DFT results

Task: estimate the r2SCAN with half a core hole result for an O atom (of a hydroxyl; neighbours Ga at 1.86 Å (which has 4 O), Zn at 2.02 Å (4 O); H at 0.986 Å; 0.99 Å from the defect) at interstitial H (charge +1; as a hydroxyl; nearest metals Ga at 2.3 Å, Ga at 2.3 Å, Zn at 2.4 Å, Ga at 2.7 Å and Zn at 3.0 Å) in amorphous gallium-zinc oxide (1:1 Ga:Zn) (remark: such values missed their lab check; a learned potential made the glass; includes a lasting rearrangement of the glass).
Answer: O K-edge XAS onset shift vs. the same atom in the defect-free structure 1.37 eV and O K-edge absorption centroid shift relative to the same atom without the defect 1.19 eV

Task: estimate the r2SCAN with half a core hole result for an O atom (neighbours Zn at 1.93 Å (which has 4 O), Zn at 1.98 Å (4 O), Zn at 1.99 Å (3 O), Zn at 2.23 Å (4 O); 3.94 Å from the defect) at an O vacancy (charge +2; the missing O was bonded to 4 Zn; nearest metals Zn at 2.0 Å, Zn at 2.2 Å, Zn at 2.6 Å, Zn at 2.9 Å and Zn at 3.3 Å) in amorphous Ga-Zn oxide (Ga:Zn = 1:5) (remark: such values missed their lab check; a learned potential made the glass).
Answer: O K-edge XAS onset shift vs. the same atom in the defect-free structure 0.35 eV and O K-edge absorption centroid shift relative to the same atom without the defect 0.41 eV

Q: What does LAK with a full core hole on r2SCAN geometries give for an O atom (neighbours Ga at 1.86 Å (which has 4 O), Zn at 2.00 Å (4 O), In at 2.19 Å (5 O), In at 2.57 Å (4 O); 2.23 Å from the defect) at an O vacancy (charge 0; the missing O was bonded to 2 In and 1 Ga; nearest metals In at 1.5 Å, In at 2.0 Å, Ga at 2.1 Å, Ga at 3.2 Å and Zn at 3.4 Å) in amorphous mixed oxide of indium, gallium and zinc in the atomic proportions 2:1:2 (remark: such values missed their lab check; a learned potential made the glass)?
A: The O K-edge XAS onset shift vs. the same atom in the defect-free structure is 0.09 eV and the O K-edge absorption centroid shift relative to the same atom without the defect is -0.21 eV.

Q: What does r2SCAN with half a core hole give for an O atom (neighbours Ga at 1.83 Å (which has 4 O), Ga at 1.85 Å (4 O), In at 2.09 Å (6 O); 3.5 Å from the defect) at an O vacancy (charge +2; the missing O was bonded to 1 In and 2 Ga; nearest metals In at 2.4 Å, Ga at 2.5 Å, Ga at 2.6 Å, Ga at 2.8 Å and Ga at 3.2 Å) in amorphous indium-gallium oxide (1:2 In:Ga) (remark: such values missed their lab check; a learned potential made the glass; includes a lasting rearrangement of the glass)?
A: The O K-edge XAS onset shift vs. the same atom in the defect-free structure is -0.59 eV and the O K-edge absorption centroid shift relative to the same atom without the defect is 0.05 eV.

Task: estimate the LAK with a full core hole on r2SCAN geometries result for an O atom (neighbours Zn at 2.00 Å (which has 4 O), Zn at 2.00 Å (4 O), Zn at 2.09 Å (4 O), In at 2.16 Å (5 O); 3.21 Å from the defect) at an O vacancy (charge 0; the missing O was bonded to 2 In and 2 Zn; nearest metals In at 1.5 Å, In at 2.0 Å, Zn at 2.5 Å, Zn at 2.9 Å and Zn at 3.0 Å) in amorphous indium-zinc oxide (1:3 In:Zn) (remark: such values missed their lab check; a learned potential made the glass; includes a lasting rearrangement of the glass).
Answer: O K-edge XAS onset shift vs. the same atom in the defect-free structure 0.30 eV and O K-edge absorption centroid shift relative to the same atom without the defect 0.02 eV

Q: What does r2SCAN with half a core hole give for an O atom (of a hydroxyl; neighbours In at 2.13 Å (which has 4 O), In at 2.39 Å (6 O), In at 2.57 Å (6 O); H at 0.968 Å; 0.97 Å from the defect) at interstitial H (charge +1; as a hydroxyl; nearest metals In at 2.6 Å, In at 2.8 Å, In at 2.8 Å, In at 3.0 Å and Ga at 3.1 Å) in amorphous mixed oxide of indium, gallium and zinc in the atomic proportions 2:1:1 (remark: such values missed their lab check; a learned potential made the glass)?
A: The O K-edge XAS onset shift vs. the same atom in the defect-free structure is 2.24 eV and the O K-edge absorption centroid shift relative to the same atom without the defect is 1.17 eV.

Q: What does LAK with a full core hole on r2SCAN geometries give for an O atom (of a hydroxyl; neighbours Ga at 1.92 Å (which has 5 O), Ga at 1.95 Å (4 O); H at 0.989 Å; 0.99 Å from the defect) at interstitial H (charge +1; as a hydroxyl; nearest metals Ga at 2.4 Å, Ga at 2.4 Å, Ga at 2.4 Å, Ga at 2.5 Å and Ga at 2.9 Å) in amorphous gallium-zinc oxide (5:1 Ga:Zn) (remark: such values missed their lab check; a learned potential made the glass)?
A: The O K-edge XAS onset shift vs. the same atom in the defect-free structure is 2.05 eV and the O K-edge absorption centroid shift relative to the same atom without the defect is 0.77 eV.

Q: What does r2SCAN with a full core hole give for an O atom (neighbours Zn at 1.97 Å (which has 4 O), In at 2.10 Å (6 O), In at 2.19 Å (4 O), In at 2.42 Å (7 O); 3.58 Å from the defect) at an O vacancy (charge 0; the missing O was bonded to 3 In and 1 Ga; nearest metals In at 1.9 Å, In at 2.1 Å, In at 2.3 Å, Ga at 2.9 Å and Zn at 3.3 Å) in amorphous In-Ga-Zn oxide (In:Ga:Zn = 3:1:2) (remark: such values missed their lab check; a learned potential made the glass)?
A: The O K-edge XAS onset shift vs. the same atom in the defect-free structure is 0.32 eV and the O K-edge absorption centroid shift relative to the same atom without the defect is 0.21 eV.

Task: estimate the r2SCAN with half a core hole result for an O atom (neighbours Ga at 1.88 Å (which has 4 O), In at 2.04 Å (4 O), In at 2.19 Å (4 O); 3.09 Å from the defect) at an O vacancy (charge +2; the missing O was bonded to 1 In, 1 Ga and 1 Zn; nearest metals In at 2.4 Å, Zn at 2.5 Å, Ga at 3.0 Å, Ga at 3.4 Å and Zn at 3.8 Å) in low-density a-InGaZnO4 (ρ = 4.75 g/cm³) (remark: such values missed their lab check; a learned potential made the glass; includes a lasting rearrangement of the glass).
Answer: O K-edge XAS onset shift vs. the same atom in the defect-free structure -0.68 eV and O K-edge absorption centroid shift relative to the same atom without the defect -0.07 eV

Task: estimate the r2SCAN with a full core hole result for an O atom (neighbours In at 2.05 Å (which has 5 O), Zn at 2.05 Å (4 O), Zn at 2.06 Å (4 O), In at 2.16 Å (5 O); 2.5 Å from the defect) at an O vacancy (charge +2; the missing O was bonded to 2 In and 2 Zn; nearest metals In at 2.3 Å, In at 2.5 Å, Zn at 2.5 Å, Zn at 2.7 Å and Zn at 2.8 Å) in amorphous In-Ga-Zn oxide (In:Ga:Zn = 5:1:3) (remark: such values missed their lab check; a learned potential made the glass; includes a lasting rearrangement of the glass).
Answer: O K-edge XAS onset shift vs. the same atom in the defect-free structure 0.42 eV and O K-edge absorption centroid shift relative to the same atom without the defect -0.25 eV

Task: estimate the r2SCAN with a full core hole result for an O atom (of a hydroxyl; neighbours Ga at 1.91 Å (which has 4 O), Zn at 2.02 Å (4 O), In at 2.53 Å (5 O); H at 0.975 Å; 0.98 Å from the defect) at interstitial H (charge +1; as a hydroxyl; nearest metals Ga at 2.4 Å, Zn at 2.5 Å, Ga at 2.9 Å, In at 3.0 Å and In at 3.0 Å) in amorphous In-Ga-Zn oxide (In:Ga:Zn = 1:3:2) (remark: such values missed their lab check; a learned potential made the glass).
Answer: O K-edge XAS onset shift vs. the same atom in the defect-free structure 2.39 eV and O K-edge absorption centroid shift relative to the same atom without the defect 0.79 eV

Q: What does r2SCAN with half a core hole give for an O atom (neighbours In at 2.17 Å (which has 5 O), In at 2.19 Å (5 O), In at 2.26 Å (4 O), In at 2.32 Å (5 O); 2.41 Å from the defect) at an O vacancy (charge 0; the missing O was bonded to 3 In; nearest metals In at 1.6 Å, In at 1.8 Å, In at 2.3 Å, Ga at 3.6 Å and In at 3.8 Å) in amorphous indium-gallium oxide (3:1 In:Ga) (remark: such values missed their lab check; a learned potential made the glass)?
A: The O K-edge XAS onset shift vs. the same atom in the defect-free structure is -0.44 eV and the O K-edge absorption centroid shift relative to the same atom without the defect is -0.29 eV.